crystal; space group; system; functional; result
Sc3AsTe; P21/m; In substituting for Sc (12-fold site), 1 in 18; DFT-HSE06; density of states within about 0.4 eV of the Fermi energy 0.504 states/eV per atom
MoMn2Ga; No. 123; -; DFT (LDA); "density of states within about 0.4 eV of the Fermi energy 1.125 states/eV per atom; maximum local spin moment 0.000 μ_B"